Computed values

formula  case  functional  remark  defect formation enthalpy ΔH_f [eV]
TiV2Se6  neutral Ti-on-V antisite in a sheet, 27-atom cell, from the pure elements  DFT-LDA  doubtful: it includes the strain energy of another functional's geometry  -1.4